First-principles data

Within r2SCAN+rVV10, Hg1 S3 Se3 [P$\bar{1}$, No. 2] is found to have a net moment of 0.00 μB per atom.